At the SCAN level, Mn2FeCo in P4/mmm (-1% uniaxial strain along [001]) (remark: doubtful: it includes the strain energy of another functional's geometry) shows a ΔE vs. the undeformed cell of 1.451 meV per atom. At the rSCAN level, PbSiGe$_2$ in P$\bar{4}$m2, tetragonal (+1% biaxial strain in (001), no Poisson relaxation) shows an electronic density of states near the Fermi level (within about 0.2 eV) of 0.055 states/eV per atom. At the PBE level, MgY$_2$S$_4$ in P$\bar{6}$m2, hexagonal (fixed MgY$_2$Se$_4$ cell) shows a mean nearest-neighbour (NN) spacing of 2.612 Å and an average distance from the S site to the atoms in its nearest-neighbour shell of 2.788 Å. At the PBE level, Ti$_2$NiCN$_2$ in P3m1, trigonal shows an E$_{form}$ of -0.77 eV per atom.